Within DFT (LDA), In4GeO8 (space group C2/m, #12) (remark: doubtful) is found to have a hole mass (harmonic mean over directions) of 4.325 m_e.
Within DFT-r2SCAN, cesium silver fluoride (CsAg2F3) (space group Immm, #71) (remark: doubtful) is found to have a hole mass (harmonic mean over directions) of 2.034 m_e.